Relaxed structures from a DFT study of the gas-phase ligand exchange WHF5 + AlH3 → WH2F4 + AlH2F

They can include metastable forms and fragments. Learned potentials proposed many of the starting structures.

The products' complex (1 Al, 5 F, 4 H and 1 W atoms, singlet), relaxed in ωB97X-D3(BJ):
11
pbc="F F F"
W -0.239 0.762 -0.652
F -1.171 -0.516 -1.554
F -0.756 -0.374 1.044
F 0.856 1.251 -2.095
F 1.261 -0.698 -0.261
F 0.572 1.855 0.559
H -1.073 2.018 -1.382
Al 0.631 -1.552 1.212
H 0.129 -2.988 0.813
H 1.496 -1.151 2.463
H -1.705 1.392 -0.146

An intermediate (1 Al, 5 F, 4 H and 1 W atoms, singlet), relaxed in ωB97X-D3(BJ):
11
pbc="F F F"
W 0.995 0.267 0.029
F 2.529 1.004 0.775
F 2.06 0.222 -1.509
F 0.204 1.921 0.077
F -0.534 -0.03 -1.412
F 1.089 -1.574 -0.03
H 0.928 -0.091 1.677
Al -1.839 -0.413 -0.268
H -2.133 -1.952 -0.211
H -2.805 0.806 -0.055
H -0.493 -0.16 0.929

The reactants' complex (1 Al, 5 F, 4 H and 1 W atoms, singlet), relaxed in ωB97X-D3(BJ):
11
pbc="F F F"
W 0.675 -0.707 -0.237
F 0.152 -0.051 -1.874
F -0.319 -2.291 -0.178
F 2.314 0.171 -0.028
F 0.688 -0.833 1.6
F 1.811 -1.866 -1.134
H -1.09 -0.354 0.065
Al -1.254 1.314 0.44
H 0.42 1.057 0.151
H -1.886 2.067 -0.783
H -1.51 1.494 1.978
